{"formula": "Ag2CdSnTe4", "sg": "I-42m", "xc": "r2SCAN+rVV10", "shear modulus μ [GPa]": 13, "Young's modulus [GPa]": 35}
{"formula": "UPt3", "sg": "Pm-3m", "xc": "r2SCAN meta-GGA", "shear modulus μ [GPa]": 60, "Young's modulus [GPa]": 164}
{"formula": "chalcopyrite TlCuSe2", "xc": "r2SCAN meta-GGA", "shear modulus μ [GPa]": 20, "Young's modulus [GPa]": 53}
{"formula": "rock salt strontium polonide", "xc": "r2SCAN meta-GGA", "shear modulus μ [GPa]": 20, "Young's modulus [GPa]": 49}
{"formula": "NaZn2O(BO3)", "sg": "P21/c", "xc": "r2SCAN meta-GGA", "shear modulus μ [GPa]": 33, "Young's modulus [GPa]": 87}
{"formula": "lithium iridate", "sg": "P-1", "xc": "r2SCAN meta-GGA", "shear modulus μ [GPa]": 70}
{"formula": "Sc8ZnIn23", "sg": "P4/mmm", "xc": "r2SCAN meta-GGA", "shear modulus μ [GPa]": 29, "Young's modulus [GPa]": 75}
{"formula": "Ba6IrPd2", "sg": "Pnnm", "xc": "r2SCAN meta-GGA", "shear modulus μ [GPa]": 8, "Young's modulus [GPa]": 21}
{"formula": "Ti5TaN6", "sg": "C2/m", "xc": "r2SCAN meta-GGA", "shear modulus μ [GPa]": 192, "Young's modulus [GPa]": 475}
{"formula": "rocksaline MgWN2", "xc": "r2SCAN meta-GGA", "shear modulus μ [GPa]": 214, "Young's modulus [GPa]": 512}
{"formula": "Nd3S2I5", "sg": "Pnma", "xc": "r2SCAN+rVV10", "shear modulus μ [GPa]": 14, "Young's modulus [GPa]": 37}
{"formula": "LaZn3Ge", "sg": "Cmcm", "xc": "r2SCAN meta-GGA", "shear modulus μ [GPa]": 49, "Young's modulus [GPa]": 122}
{"formula": "moncheite (platinum ditelluride)", "xc": "r2SCAN+D4", "shear modulus μ [GPa]": 34, "Young's modulus [GPa]": 84}
{"formula": "ZnFeGaO4", "sg": "Imma", "xc": "r2SCAN meta-GGA", "shear modulus μ [GPa]": 78, "Young's modulus [GPa]": 206}
{"formula": "La4B6O15", "sg": "C2/c", "xc": "r2SCAN meta-GGA", "shear modulus μ [GPa]": 74, "Young's modulus [GPa]": 193}
{"formula": "CuGa8(BF4)7F4", "sg": "P1", "xc": "r2SCAN meta-GGA", "shear modulus μ [GPa]": 4, "Young's modulus [GPa]": 10}